First-principles data

Compound  Space group  System  Theory  Remark  Result
monoclinic BaCa(BO3)F (BCBF)  Cm  (010)-oriented surface, outermost layer O, subsurface CaF, from the bulk band edges  hybrid DFT (HSE06)  -  CBM depth below vacuum 0.99 eV
trigonal Al1 Ge1 O3  P-31m  N incorporated on the O sublattice  r2SCAN with HSE06 band edges  -  (0/-1) level relative to the valence band maximum 2.44 eV; (0/-1) level's depth below the conduction band minimum 2.59 eV
2H-molybdenum disulfide  -  O incorporated on the S sublattice complexed with Ta incorporated on the Mo sublattice  DFT (r2SCAN)  -  lowest energy found relative to the nearest-neighbour configuration for defects 3.98 Å apart in charge state -1 0.24 eV; lowest energy found relative to the nearest-neighbour configuration for defects 4.61 Å apart in charge state -1 0.29 eV; lowest energy found relative to the nearest-neighbour configuration for defects 5.08 Å apart in charge state -1 0.24 eV
HgCd3Te4  I-42m  Li on Cd's site, site 2b at 0 0 0.5, in the growth that favours it most  r2SCAN+rVV10 with HSE06 band edges  -  charge-state +1 formation energy (EF at the VB maximum) 0.92 eV; charge-state 0 formation energy (EF at the VB maximum) 0.78 eV; charge-state -1 formation energy (EF at the VB maximum) 0.82 eV
orthorhombic Hf2 Mg1 O5(001) surface  Cmcm  outermost layer half a plane of MgO, subsurface O, from the bulk band edges  hybrid DFT (HSE06)  -  CBM depth below vacuum 0.59 eV
Ba2AgF8  Immm  (112) surface, ending in F over Ba, from the bulk band edges  hybrid DFT (HSE06)  -  IP 8.61 eV
monoclinic Ag2 S2 Se2 Sn1 Sr1(10-1) surface  C2  outermost layer SeS, subsurface Ag  r2SCAN+rVV10  -  surface formation energy 0.37 J m⁻²
Hf3ZrO8  P1  (10-1) surface, ending in 2 O over O and Hf, from the bulk band edges  hybrid DFT (HSE06)  -  CBM depth below vacuum 1.20 eV
hexagonal cadmium telluride  -  Cd on the Te site, defect formation energy minimized over growth conditions  r2SCAN+rVV10 with HSE06 band edges  -  formation energy with the Fermi level at midgap 2.08 eV
monoclinic Cu1 O8 P2 Ti1(010) surface  P21/m  outermost layer O, subsurface O and CuTiP2O4, from the bulk band edges  DFT (r2SCAN)  -  IP 7.86 eV
alpha-triphosphorus pentanitride  C2/c  Si incorporated on the N sublattice, 8f (0.14, 0.36, 0.9), at equilibrium with the competing phases the host would decompose into  r2SCAN with HSE06 band edges  -  formation energy with the Fermi level at midgap 5.97 eV
bixbyite scandium oxide  -  Be hopping between interstitial positions, +2 charge state  DFT (r2SCAN)  -  3D migration energy barrier Em 1.63 eV
monoclinic C4H8CaO10P2  P2/c  -  r2SCAN+rVV10  -  E above hull 122 meV per atom; cohesive energy 4.90 eV per atom; density 2.15 g/cm3
FeHfSbO6  P42nm  (110) surface, ending in 3 O over Fe2Hf2Sb2O6  r2SCAN+U  -  energy of occupied surface states above the valence band maximum 0.68 eV; energy separation of unfilled surface states below the conduction-band bottom 0.24 eV; direction-averaged surface stress (tensile positive) 0.7 N/m
orthorhombic Ag1 P1 S1  Pnma  S vacancy, defect formation energy minimized over growth conditions  r2SCAN with HSE06 band edges  -  formation energy with the Fermi level at midgap 0.78 eV
4H-silver  -  Se at infinite dilution  DFT (r2SCAN)  it replaces Ag  solution energy E_sol (elemental solute reference) 0.02 eV; dissolution enthalpy under solute-saturated conditions 0.42 eV; volume change 4.8 Å³ per solute atom
rhombohedral gallium fluoride  -  Sn incorporated on the Ga sublattice, defect formation energy minimized over growth conditions  r2SCAN with HSE06 band edges  -  formation energy with the Fermi level at midgap -0.96 eV
orthorhombic RbCdCl3 (rubidium cadmium chloride)  Pnma  Rb on the Cd site  hybrid DFT (HSE06)  -  (0/-1) level relative to the valence band maximum 0.97 eV; (0/-1) level's depth below the conduction band minimum 4.15 eV
orthorhombic Al4 Ba2 Cu1 Ir1(001) surface  Amm2  outermost layer half a plane of Ba, subsurface Ba, 2 Al and Ir  DFT (r2SCAN)  -  E_vac − EF 2.23 eV
rhombohedral Li2ZrCl6 (lithium zirconium chloride)  R-3  -  hybrid DFT (HSE06)  -  calculated electronic band gap of a single layer 5.08 eV
Ba2SrSb2  P21/c  (100) surface, ending in Ba over Sb  r2SCAN+rVV10  -  surface relaxation Δz of the outer Ba atoms (relative to the slab center, outward positive) -0.04 Å
triclinic Bi4 O11 Ru2(001) surface  P-1  outermost layer half a plane of O, subsurface O  DFT (r2SCAN)  -  surface formation energy 0.50 J m⁻²
trigonal BaTa2O6 (barium metatantalate)  P-31m  native Ta interstitial, defect formation energy minimized over growth conditions  r2SCAN with HSE06 band edges  -  formation energy with the Fermi level at midgap -0.01 eV
monoclinic C12H14N4O4Zn  C2/c  -  r2SCAN+rVV10  -  area-normalized exfoliation energy 22.8 meV/Å²; energy cost per atom of exfoliating a layer 41 meV per atom; monolayer IP 4.92 eV; monolayer electron affinity 1.31 eV; vertical distance between the top and bottom atoms of a layer 6.53 Å